Sr2PdPtO6 (No. 148) by r2SCAN meta-GGA -> highest polar longitudinal frequency 599 cm-1
Y2TiMoO8 (No. 82) by r2SCAN meta-GGA -> highest polar longitudinal frequency 888 cm-1
YCu2O4 (No. 88) by r2SCAN and HSE06 -> highest polar longitudinal frequency 648 cm-1
Ca2YAgS4 (No. 10) by r2SCAN meta-GGA -> highest polar longitudinal frequency 344 cm-1